Calculated properties

According to DFT-PBEsol, Ba2ZrSnO6 (Fm-3m) has a volume per atom of 14 Å^3/atom.
At the AM05 level, NaAlS2 (R-3m, #166) shows a volume per atom of 21 Å^3/atom.